Calculations on Bi2 Cl1 I1 O2 (P4mm) with mBEEF yield a ΔE_f of -1.16 eV/atom.

Calculations on hexagonal GaP ((112̄0) plane strained biaxially by +1%) with r2SCAN meta-GGA yield a relative change in the (112̄0) interplanar spacing of -0.483 %.

With N12, we obtain for Al1 N3 Sc1 Y1 (P3m1) (remark: doubtful: the gap is so narrow that the bands may be inverted) a m_h* (harmonic average over directions) of 0.438 m₀.

Calculations on Pb5S4Se (R3m) with mTASK yield an electron effective mass m* of 0.74 m₀.

With HISS, we obtain for Cr4 Mo1 Sc1 (F4̄3m) a density of states within about 0.2 eV of the Fermi energy of 0.384 states/eV per atom.

With SevenNet-l3i5 (machine-learned potential), we obtain for Ba1 Ga2 La1 O6 (Fm3̄m) a polycrystalline longitudinal sound velocity of 5.992 km s⁻¹, a transverse sound velocity v_t of the polycrystalline aggregate of 3.157 km s⁻¹ and a θ_D from elastic constants of 451.7 K.

With HSE06 hybrid DFT, we obtain for C1 Ti3 Zn1 (Pm3̄m) a calculated energy band gap of 0.00 eV.

Calculations on alpha-SnSe (strained +6.75% in shear between [010] and [100]) with r2SCAN+rVV10 (remark: without LO-TO splitting) yield a highest optical phonon frequency at Γ of 195 cm^-1.

Calculations on Mo2 Rh1 V1 (P4/mmm) with optB88-vdW yield a density of states within about 0.2 eV of the Fermi energy of 1.067 states/eV per atom and a ⟨v_F⟩ of 3.049 10⁵ m/s.

With r2SCAN meta-GGA, we obtain for Ag1 Br3 Pb1 (Pm) a lowest optical phonon frequency at Γ (imaginary shown as negative) of 16.46 cm^-1, a mean electronic dielectric constant ε_∞ of 4.086 and a directionally averaged long-wavelength refractive index of 2.021.

Calculations on TaNb5S6 (P-31m) (+1% biaxial strain in the (0001) plane) with HSE06 hybrid DFT yield a calculated energy band gap of 0.00 eV.

Calculations on Ge1 Nb5 (Cmmm) with r2SCAN meta-GGA yield a density of states within about 0.4 eV of the Fermi energy of 0.807 states/eV per atom and a maximum zone-centre phonon frequency ω_max of the modelled cell of 250.9 cm^-1.

With HSE06 hybrid DFT, we obtain for Mo6RuAg (Pm-3) a calculated energy band gap of 0.00 eV.

Calculations on Cl4 Cs2 I2 Te1 (I4/m) with DD-r2SCANH yield a calculated direct band gap of 3.378 eV.

Calculations on Ca1 Ra1 Se1 Te1 (R3m) with DFT (PBEsol) yield an ε_s of 13.3.

With rVV10, we obtain for Hf2 S4 Se2 Sn1 (Cm) an incompressibility of 35 GPa.

Calculations on TaZr2 (P6/mmm) with HSE06 hybrid DFT yield a lowest optical phonon frequency at Γ (imaginary shown as negative) of 89.84 cm^-1.

Calculations on Ag2 Ge1 Mg1 S4 (P4̄2m) with PET-OMat-S (machine-learned potential) yield an elastic modulus C44 of 24.83 GPa, a Poisson's ratio (Voigt–Reuss–Hill average) of 0.349, a polycrystalline longitudinal sound velocity of 4.433 km s⁻¹, a transverse sound velocity v_t of the polycrystalline aggregate of 2.135 km s⁻¹ and a θ_D from elastic constants of 251.7 K.

Calculations on CoPtSi4 (P4/mmm) with HSE06 hybrid DFT (remark: doubtful) yield a density of states within about 0.4 eV of the Fermi energy of 0.214 states/eV per atom.

Calculations on Ba2CaAl (P4/mmm) (on the lattice of Sr2CaAl) with OFR2 (remark: doubtful) yield a ⟨v_F⟩ of 3.083 10⁵ m/s.

Calculations on K1 Sb1 Te2 (P4mm) with HSE06 hybrid DFT yield a ΔE_f of -0.46 eV/atom.

Calculations on Be4 Cd1 Te5 (I4̄m2) (-0.8% [001] uniaxial strain) with HISS yield a calculated energy band gap of 2.69 eV.

Calculations on Ti4MgCd (Cmmm) with HSE06 hybrid DFT yield a calculated energy band gap of 0.00 eV.

With HISS, we obtain for MgZn4Se3Te2 (R3m) an electron effective mass m* of 0.16 m₀.